{"formula": "CaTiN2", "sg": "Pmmn", "case": "(100) surface, 7.2 Å film", "xc": "HSE06", "ionization potential [eV]": 4.10}
{"formula": "CoPTe (001)", "sg": "P213, no. 198", "case": "8.6 Å thick layer", "xc": "PBEsol", "ionization potential [eV]": 4.77}
{"formula": "InBr2", "sg": "Pnna", "case": "(001) surface, 15.5 Å film", "xc": "HSE06", "ionization potential [eV]": 7.19}
{"formula": "Pb3S2Br2", "sg": "C2/m", "case": "(001) surface, 7.6 Å film", "xc": "PBEsol", "ionization potential [eV]": 5.45}
{"formula": "SrS2 (strontium disulfide)", "sg": "C2/c, no. 15", "case": "(010) facet, 6.7 Å thick layer", "xc": "optB88-vdW", "ionization potential [eV]": 3.87}
{"formula": "YAgSe2", "sg": "P-421m", "case": "(100) surface, 16.6 Å film", "xc": "TASK", "ionization potential [eV]": 6.02}
{"formula": "Ni2Ge3O8 (110)", "sg": "C2/m, no. 12", "case": "4.9 Å thick layer", "xc": "vdW-DF2", "ionization potential [eV]": 6.34}
{"formula": "Cd2KCsP2 (11-20)", "sg": "P-3m1, no. 164", "case": "8.8 Å thick layer", "xc": "PBEsol", "ionization potential [eV]": 3.62}
{"formula": "ZrYSe3 (010)", "sg": "P21/m, no. 11", "case": "3.8 Å thick layer", "xc": "r2SCAN", "ionization potential [eV]": 4.42}
{"formula": "orthorhombic KCNS (010)", "case": "6.6 Å thick layer", "xc": "HSE06@PBE", "ionization potential [eV]": 6.86}
{"formula": "GaInSe3", "sg": "Cmc21, no. 36", "case": "2D sheet, layer number N = 1", "xc": "HSE06+D3(BJ)", "ionization potential [eV]": 6.70}
{"formula": "PbK2SeTe (010)", "sg": "P21/m, no. 11", "case": "11.3 Å thick layer", "xc": "HSE06", "ionization potential [eV]": 4.34}
{"formula": "SrTiF6 (strontium hexafluorotitanate)", "sg": "R-3m, no. 166", "case": "(11-20) facet, 10.7 Å thick layer", "xc": "HSE06", "ionization potential [eV]": 10.93}
{"formula": "BaVRuO6", "sg": "P312", "case": "(11-20) surface, 7.7 Å film", "xc": "r2SCAN", "remark": "not the ground state", "ionization potential [eV]": 5.36}
{"formula": "Zn3S2Te (100)", "sg": "Imm2, no. 44", "case": "9.9 Å thick layer", "xc": "r2SCAN", "ionization potential [eV]": 5.95}
{"formula": "AlFeLa2O6 (100)", "sg": "I4/m, no. 87", "case": "5.4 Å thick layer", "xc": "HISS", "remark": "not the ground state", "ionization potential [eV]": 6.68}